crystal, system, theory, remark, NQCC C_Q for Ga-71 [MHz]
amorphous InGaZnO4, "Ga atom (bonded to 4 O; 2.92 Å from the defect) at an O vacancy (charge +2; the missing O was bonded to 2 In and 1 Ga; nearest metals In at 2.3 Å, Ga at 2.9 Å, In at 3.0 Å, Ga at 3.7 Å and Ga at 3.8 Å)", HSE06 on r²SCAN geometries, such values missed their lab check; a learned potential made the glass, 19.8